Compound	Space group	System	Theory	Magnetic moment [μB/atom]
Fe2BiScO6	R3, rhombohedral	FM state	HISS	1.00